Calculated properties

In5AlAs4Sb2 in P3m1 / r2SCAN+SOC (remark: doubtful: the gap is so narrow that the bands may be crossed or inverted) / calculated smallest valence-to-conduction band gap at the same k-point: 0.071 eV